First-principles data

[LAK] NbCo₄Al [F-43m], +1.5% uniaxial strain along [001], other dimensions held: density of states within about 0.2 eV of the Fermi level = 1.154 states/eV per atom
[PET-OMAD-S (machine-learned potential)] ZrTaAg [P4/nmm] (remark: without LO-TO splitting): highest zone-center phonon = 184 cm⁻¹
[WC] orthorhombic LaYO3 [Pnma]: theoretical band gap = 4.35 eV
[DFT-PBEsol] Ca2MnO3 [Immm]: density of states within about 0.2 eV of the Fermi level = 0.142 states/eV per atom, spin polarisation near the Fermi level = -25.94 %, largest spin moment on one atom = 2.607 μB
[DFT-PBEsol] Be₂Zn₃CdSeS₃Te₂ [P1]: mean electronic relative permittivity = 7.164, long-wavelength refractive index (mean over directions) = 2.677
[DFT-PBEsol] SnS [Pnma], +2.4% uniaxial strain along [001], other dimensions held: energy relative to the unstrained cell = 1.382 meV/atom, uniaxial stress, positive in tension = 0.957 GPa
[DFT-PBEsol] Nb₄CN [Cmmm], on the lattice of Hf4CN (remark: without LO-TO splitting): highest zone-center phonon = 552 cm⁻¹
[DFT-PBEsol] HfTiBS [P6₃mc]: density of states within about 0.2 eV of the Fermi level = 0.471 states/eV per atom, shear modulus (Hill average) = 118.0 GPa, Young's modulus (Hill average) = 284.5 GPa, elastic constant C11 = 289.1 GPa, elastic constant C12 = 89.54 GPa, elastic constant C13 = 94.12 GPa